First-principles data

1. atomic Cl adsorbate on the Si termination of CoSi2(111) after preadsorption of Co to an areal density of 2.7 atoms/nm², periodic surface cell of 1.12 square nanometres: optB88-vdW//rev-vdW-DF2 (remark: the same calculation in rev-vdW-DF2 missed its lab check on clean surfaces) ΔE_ads (negative for stable adsorption) -3.31 eV, ΔΔE_ads vs. clean surface (positive = weaker binding) -0.15 eV
2. H at the (20-21)[1-210] symmetric tilt grain boundary of hcp Ru, lowest-energy site, one solute atom per 0.72 nm²: r2SCAN meta-GGA shortest H-Ru distance from the solute 1.90 Å, atoms-in-molecules (AIM) charge of the H solute atom -0.21 e, V_Vor(H solute) 8.7 Å3
3. bare (110) face of RuAl, surface Ru atom (bonded to 6 Al and 4 Ru, and to N and Sn of the adsorbate; 0.2 Å above the adsorbate-free surface's top heavy atom; one of 2 alike) beside intact adsorbed Sn(NMe2)4, surface coverage 1.00 nm⁻²: r²SCAN ΔSCF on r²SCAN+rVV10 geometries (remark: its lab check passed, but had no case like this; partly dissociated, with a bond stretched by over 18%; at best metastable, as a reacted form is lower) Ru 3d5/2 core-level shift with respect to the substrate line 0.45 eV, Ru 3d5/2 XPS shift due to initial-state effects, measured from the substrate's own peak 0.54 eV, ΔBE_final(Ru 3d5/2) vs. substrate peak -0.09 eV
4. In-Ga-Zn oxide (amorphous, 1:1:2 metal atomic ratio), O atom (of a hydroxyl; neighbours Ga at 1.94 Å (which has 4 O), Zn at 2.05 Å (4 O), Zn at 2.21 Å (5 O); H at 0.998 Å; 1.0 Å from the defect) at interstitial H (charge +1; as a hydroxyl; nearest metals Ga at 2.4 Å, Zn at 2.5 Å, Zn at 2.6 Å, Zn at 2.8 Å and Ga at 2.9 Å): r²SCAN with a full core hole (remark: such values missed their lab check; a learned potential made the glass) O K-edge absorption onset shift relative to the same atom without the defect 2.09 eV, O K-edge absorption centroid shift relative to the same atom without the defect 1.01 eV
5. monoclinic HfO2, W_Hf, charge +1, spin 1/2, about C1 symmetry, nucleus: Hf with 7 O at 2.04 to 2.28 Å, 3.41 Å from the atom with the most spin: r²SCAN on HSE06 geometries (remark: hardly checked against measurements for such a metal; the isotropic part lacks core polarization) ¹⁷⁷Hf Fermi contact hyperfine interaction 6.27 MHz, ¹⁷⁷Hf anisotropic hyperfine parameter b (A∥ = a + 2b) 0.61 MHz
6. CH3NH(ads) → CH3(ads) + NH(ads) on NiSi2(111) with Si termination: harmonic transition-state theory on r²SCAN+rVV10//rev-vdW-DF2 (remark: the same calculation in rev-vdW-DF2 missed its lab check on barriers) lg(k_fwd/s⁻¹) at 200 °C -16.7, lg(k_fwd/s⁻¹) at 300 °C -11.6, lg(k_fwd/s⁻¹) at 400 °C -8.0, log10 of the reverse rate coefficient in s⁻¹ per surface site at 300 °C, for unit coverages of the reacting species -10.0
7. bare TiN(100), reaction hexyne → C6H9* + H* (by C-H scission, with the H going to the surface's N; hexyne = 3-hexyne), 1.16 nm² cell: rev-vdW-DF2//r²SCAN+rVV10 (remark: not checked against measurements) reaction energy with the products still adsorbed, referenced to the separated reactants -0.13 eV
8. gas-phase dissociative electron attachment e⁻ + PH2(OMe) → PH2⁻ + OCH3: CCSD(T)//ωB97X-D3(BJ) (remark: not checked against measurements) minimum energy thermochemically required for the reaction at 0 K 2.16 eV
9. aqueous cleavage of the Si-Si bond of SiH3-SiH3 (a cluster model of silicon) by HF with H3O⁺, direct mechanism with no adduct intermediate, 3 additional explicit waters, preformed etchant complex at 1 mol/L: LC-ωPBE-D3(BJ)/SMD//B3LYP-D4 (remark: this method missed its lab check) activation free energy at 25 °C (largest rise from the reactants or any earlier minimum) 147.2 kJ/mol, log10(k_Eyring/s⁻¹) per bond at 25 °C with 1 mol/L pre-associated etchant -13.0
10. TiN(001)/a-HfO2/TiN(001) stack with 5.2 extra O atoms per nm², added O atom (bonded to 5 Ti at 2.08 to 2.20 Å; 2.3 Å into the electrode from the electrode's outer plane) at interstitial O (2.3 Å into the electrode from the electrode's outer plane) in a stack: PBEsol ΔSCF on r²SCAN geometries (remark: atoms' shifts narrowly missed their lab check; one small model of the interface; the stack has a lower, rebuilt form; includes a wider rearrangement of the stack) oxygen 1s photoelectron binding energy E_b below the Fermi level, calibrated to one experimental reference line 530.96 eV
11. amorphous Ga-Zn-O with Ga:Zn = 2:1, O atom (bonded to 2 Ga and 2 Zn at 1.86 to 2.49 Å), quenched sample no. 2, free of defects: r2SCAN meta-GGA (remark: such values missed their lab check; a learned potential made the glass) ¹⁷O C_Q 5.48 MHz, η (EFG) 0.42
12. alpha-Ta2C (P-3m1), r2SCAN structure: r2SCAN meta-GGA average Fermi velocity 6.65 ×10⁵ m/s
13. [MoO3(C9H6NO)(H2O)]− in water, distorted octahedral, singlet, ligand bound by 1 phenolic O and 1 ring N; ligand, in any protonation state: 8-hydroxyquinolinate: B3LYP-D4/C-PCM with no outer waters bond length from Mo to the ligand's phenolic O 2.113 Å, length of the bond between Mo and the ring N of the ligand 2.343 Å, shortest bond length from Mo to oxo 1.739 Å, longest bond length from Mo to oxo 1.749 Å, molybdenum–water bond length 2.502 Å
14. In-Ga-Zn oxide (amorphous, 2:2:1 metal atomic ratio), H atom (of a hydroxyl; nearest O at 0.971 and 2.17 Å; its O has Zn at 1.99 Å (which has 4 O), In at 2.16 Å (6 O), In at 2.51 Å (6 O)) at interstitial H (charge +1; as a hydroxyl; nearest metals Zn at 2.3 Å, In at 2.5 Å, Zn at 2.6 Å, In at 2.6 Å and In at 2.8 Å): HSE06 on r²SCAN geometries (remark: such values missed their lab check, which had only other elements; a learned potential made the glass) C_Q(²H) 0.280 MHz, η (EFG) 0.06
15. Cu(100) slab with a single Si-for-Cu substitution at 3.6 Å depth: BEEF-vdW on rescaled rev-vdW-DF2 geometries (remark: the same calculation in rev-vdW-DF2 missed its lab check on pure metals) Si-for-Cu substitution energy vs. solid silicon and copper -0.20 eV, energy of the impurity at this site relative to the same kind of site 5.4 Å deep (negative means more stable here) 0.00 eV
16. gaseous B(OH)2: PBE0-D3(BJ) B-O internuclear separation (center-ligand) 1.348 Å, IAO atomic charge at the B centre 0.38 e, atoms-in-molecules (AIM) charge of the central B atom 1.62 e